CaPd2InGa (P4/nmm, #129) was studied in r²SCAN, where its ρ × λ (worst axis) equals 17.5 ×10⁻¹⁶ Ω m². Pt5InGa (P4/mmm, #123) was studied in r²SCAN, where its ρ × λ (worst axis) equals 12.0 ×10⁻¹⁶ Ω m². Within r²SCAN, Ni7Sn2SiP2 (I4/mmm, #139) is found to have a ρ × λ (worst axis) of 76.4 ×10⁻¹⁶ Ω m². Within r²SCAN, Ba6AgIn5 (Cmmm, #65) is found to have a ρ × λ (worst axis) of 28.5 ×10⁻¹⁶ Ω m². PbHgO (P4/nmm, #129) was studied in r2SCAN+rVV10, where its ρ × λ (worst axis) equals 436 ×10⁻¹⁶ Ω m². Within r²SCAN, FeCo4Al (C2/m, #12) is found to have a ρ × λ (worst axis) of 13.2 ×10⁻¹⁶ Ω m² and a current spin polarisation P of 76 %. Within r2SCAN+rVV10, Y2InP (R-3m, #166) is found to have a ρ × λ (worst axis) of 28.1 ×10⁻¹⁶ Ω m². CaYPtZn (Amm2) was studied in r²SCAN, where its ρ × λ (worst axis) equals 20.2 ×10⁻¹⁶ Ω m². Within r²SCAN, Mg2Ag8Sn (C2/m, #12) is found to have a ρ × λ (worst axis) of 14.2 ×10⁻¹⁶ Ω m². Within r²SCAN, La2MgPt3P4 (P-4m2, #115) is found to have a ρ × λ (worst axis) of 44.8 ×10⁻¹⁶ Ω m². Sr5PtAg2 (C2/c, #15) was studied in r²SCAN, where its ρ × λ (worst axis) equals 43.6 ×10⁻¹⁶ Ω m². MoPt3Si4 (Pnma, #62) was studied in r²SCAN, where its ρ × λ (worst axis) equals 59.0 ×10⁻¹⁶ Ω m². Within r²SCAN, Mn3ZnGa2 (P4/mmm) is found to have a ρ × λ (worst axis) of 17.2 ×10⁻¹⁶ Ω m² and a current spin polarisation P of 21 %. ScHfInAl (P4mm, #99) was studied in r²SCAN, where its ρ × λ (worst axis) equals 25.8 ×10⁻¹⁶ Ω m² and its current spin polarisation P equals 6 %. Hf2TiRh9 (P4/mmm, #123) was studied in r²SCAN, where its ρ × λ (worst axis) equals 9.76 ×10⁻¹⁶ Ω m². Y2Fe3Ni (R-3m, #166) was studied in r²SCAN, where its ρ × λ (worst axis) equals 17.9 ×10⁻¹⁶ Ω m² and its current spin polarisation P equals 25 %.